Relaxed structures from a DFT study of the reaction Al-N-H* + SiH2Cl2 → Al-N-SiH2Cl* + HCl (next cycle's ligand exchange; following N-H* + AlMe3 → N-AlMe2* + CH4 and then N-AlMe2* + NH3 → N-AlMe(NH2)* + CH4 and then N-AlMe(NH2)* + NH3 → N-Al(NH2)2* + CH4; the grafted Al is bonded to one N and two NH2 of the surface) on β-Si3N4(0001) with 6.0 NH2 and 6.0 NH per nm²

They can include metastable forms, forms that only their symmetry keeps from distorting, and reference structures, such as a clean host or a free molecule. Many lattices were held, and may come from another functional. Learned potentials proposed many of the starting structures, and made any amorphous part.

A slab (1 Al, 1 Cl, 49 H, 71 N and 46 Si atoms), relaxed in r2SCAN+rVV10 with the first 60 atoms held:
168
Lattice="13.1581 0 0 -6.5791 11.3953 0 0 0 25" pbc="T T F"
H 10.907 0.976 6
H 6.859 1.361 6
H 1.971 1.461 6
H 4.328 4.775 6
H 0.28 5.159 6
H 8.55 5.26 6
H -2.251 8.573 6
H 6.859 8.958 6
H 1.971 9.058 6
H 4.546 1.866 6.36
H -0.657 2.727 6.36
H 9.268 3.005 6.359
H -2.033 5.664 6.36
H 5.922 6.525 6.36
H 2.69 6.803 6.359
H 4.546 9.463 6.36
H -0.657 10.323 6.36
H -3.89 10.602 6.359
N 8.772 0 7.197
Si 10.487 0.212 7.197
Si 7.731 1.378 7.197
Si 1.52 2.207 7.197
N -0.203 2.392 7.197
N 4.609 2.426 7.197
N 8.752 2.779 7.197
N 2.193 3.798 7.197
Si 3.908 4.011 7.197
Si 1.152 5.177 7.197
Si 8.099 6.006 7.197
N -1.97 6.225 7.197
N 6.376 6.19 7.197
N 2.173 6.577 7.197
N -4.386 7.597 7.197
Si -2.672 7.809 7.197
Si 7.731 8.975 7.197
Si 1.52 9.804 7.197
N -0.203 9.989 7.197
N 4.609 10.023 7.197
N -4.406 10.375 7.197
N 4.386 0 8.649
N 10.985 1.02 8.649
N 1.97 1.372 8.649
N 6.782 1.406 8.649
Si 5.059 1.591 8.649
Si -1.152 2.42 8.649
Si 9.251 3.586 8.649
N -2.193 3.798 8.649
N 4.406 4.818 8.649
N 0.203 5.205 8.649
N 8.549 5.171 8.649
Si -1.52 5.39 8.649
Si 5.427 6.218 8.649
Si 2.672 7.384 8.649
N 4.386 7.597 8.649
N -2.173 8.617 8.649
N 1.97 8.969 8.649
N 6.782 9.003 8.649
Si 5.059 9.188 8.649
Si -1.152 10.017 8.649
Si -3.908 11.183 8.649
N 8.773 0.002 10.12
Si 10.495 0.203 10.095
Si 7.741 1.392 10.098
Si 1.508 2.206 10.102
N -0.215 2.399 10.09
N 4.611 2.405 10.091
N 8.755 2.799 10.095
N 2.192 3.797 10.125
Si 3.913 3.997 10.107
Si 1.159 5.186 10.103
Si 8.086 6.012 10.101
N -1.96 6.213 10.096
N 6.361 6.194 10.097
N 2.184 6.588 10.094
N -4.386 7.603 10.134
Si -2.664 7.798 10.105
Si 7.732 8.988 10.099
Si 1.51 9.809 10.092
N -0.216 9.977 10.099
N 4.613 10.011 10.101
N -4.401 10.387 10.098
N 10.987 1.021 11.531
N 6.792 1.404 11.543
Si 5.072 1.557 11.539
Si 2.679 7.399 11.546
N 1.98 8.98 11.54
N 6.78 9.011 11.549
N 1.957 1.37 11.553
Si -1.16 2.416 11.55
Si 9.244 3.615 11.552
N -2.192 3.806 11.649
N 4.408 4.794 11.564
N 0.223 5.237 11.562
N 8.54 5.194 11.556
Si -1.5 5.392 11.562
Si 5.409 6.202 11.554
N -2.166 8.588 11.568
Si 5.055 9.217 11.593
Si -1.146 9.983 11.571
Si -3.916 11.19 11.565
N 4.389 7.605 11.655
N -2.19 11.362 11.655
N -0.141 2.431 12.924
N 4.566 2.4 12.914
N 8.719 2.764 12.935
N -2.021 6.25 12.95
N 6.42 6.22 12.929
N 2.194 6.537 12.948
Si 10.503 0.239 12.999
Si 7.715 1.384 13.008
Si 1.554 2.22 13.014
Si 3.929 3.971 13.037
Si 1.166 5.164 13.019
Si 8.105 6.001 13.028
Si -2.688 7.819 13.031
Si 7.709 8.944 12.989
Si 1.594 9.847 12.976
N -0.115 9.985 12.956
N 4.574 10.06 12.995
N -4.438 10.321 12.956
N 8.789 0.039 13.148
N 2.211 3.809 13.144
N 8.758 7.595 13.196
H 4.156 1.776 13.609
H 9.501 2.686 13.59
H -0.467 3.127 13.597
H -2.427 5.608 13.631
H 2.947 6.554 13.637
H -3.669 10.254 13.627
H -0.445 10.689 13.622
H 5.907 6.511 13.755
N 10.87 1.263 14.344
N 6.731 1.268 14.421
N 2.131 1.418 14.422
N 0.172 5.09 14.428
N 8.645 5.18 14.444
H 1.916 8.064 14.447
N -2.261 8.74 14.428
N 2.258 9.024 14.401
N 6.653 9.004 14.441
H 11.817 1.548 14.542
N 4.516 4.531 14.541
H 1.858 0.471 14.629
H 6.021 1.966 14.595
H 8.364 4.22 14.583
H 5.526 4.441 14.599
H -0.494 5.837 14.577
H -1.283 8.962 14.562
Al 4.451 9.106 14.6
H 4.293 5.482 14.841
H 6.713 9.946 14.829
H 10.294 1.169 15.166
H 2.251 1.987 15.249
H 7.05 8.402 15.16
H 7.211 1.001 15.27
H 0.667 4.857 15.28
H 8.646 5.71 15.304
N 4.365 7.375 15.264
H -2.688 8.434 15.292
H 1.958 9.496 15.254
H 5.154 7.106 15.846
H 3.549 7.211 15.848
H 4.692 11.162 16.013
N 4.544 10.169 16.13
Si 4.126 9.694 17.684
Cl 2.086 9.174 17.854
H 4.797 8.458 18.146
H 4.31 10.779 18.676
